Calculated properties

Crystal & Symmetry & Functional & Heat of formation [eV atom⁻¹] \\
\hline
K5NaP2 & P63/mmc & r²SCAN+rVV10 & -0.33 \\
Pd2PtSr & R-3m & r2SCAN meta-GGA & -0.59 \\
Er3Ni6Si2 & Im-3m & r2SCAN meta-GGA & -0.70 \\
Ba2Sr3Sb4 & P21/c & r²SCAN+rVV10 & -1.29 \\
AlC2TaTi2 & P6_3/mmc & r2SCAN meta-GGA & -0.84 \\
GeSc2 & P4/nmm & r2SCAN meta-GGA & -0.76 \\
Al2InPd5 & I4/mmm & r2SCAN meta-GGA & -0.76 \\
C6H7ClO3 & Pnma & r²SCAN+rVV10 & -0.45 \\
hafnium diarsenide & I4/mcm & r2SCAN meta-GGA & -0.81 \\
C2CuInZr4 & P-6m2 & r2SCAN meta-GGA & -0.63 \\
Br4CdIn2 & Pbam & r²SCAN+rVV10 & -0.85 \\
Ag5Sc6Zn & Immm & r2SCAN meta-GGA & -0.29 \\
BiCs4Pm3S8 & R-3m & r²SCAN+rVV10 & -1.84 \\
Au6PtZn & I4/mmm & r2SCAN meta-GGA & -0.09 \\
AgCl5Rb2Sr & Cmc2_1 & r²SCAN+rVV10 & -2.13 \\
F6IrNaTl2 & Fm-3m & r2SCAN meta-GGA & -2.08 \\
Ba2Cu2In & C2/c & r2SCAN meta-GGA & -0.17 \\
Cs2CaCl4 & I4/mmm & r²SCAN+rVV10 & -2.58 \\
AsBiCa2Ga & P2_1/m & r²SCAN+rVV10 & -0.84 \\
Cu2Mg2Rh & R-3m & r2SCAN meta-GGA & -0.18 \\
Bi2Mg6NP & Fm-3m & r2SCAN meta-GGA & -0.57 \\
Sr10CoFe4Mo5O30 & P-1 & r²SCAN+U & -2.54 \\
ZrTiPt & Amm2 & r2SCAN meta-GGA & -0.76 \\
C19H16N2O2S & P-1 & r²SCAN+rVV10 & -0.08 \\
BrCsI2Pb & I4/mcm & r²SCAN+rVV10 & -1.25 \\
CuIr6Rh5 & Immm & r2SCAN meta-GGA & 0.03 \\
LaSnSb & Cmcm & r²SCAN+rVV10 & -0.88 \\
Ba3Bi6In2Sn & P-3m1 & r²SCAN+rVV10 & -0.51 \\
O8RbSbV2 & C2/m & r2SCAN meta-GGA & -2.26 \\
CeRb2Sc2Se6 & C2/m & r²SCAN+rVV10 & -1.86 \\
C39H31NO4S & P1 & r²SCAN+rVV10 & -0.07 \\
Ca3Cu4Mg2 & C2/m & r2SCAN meta-GGA & -0.08 \\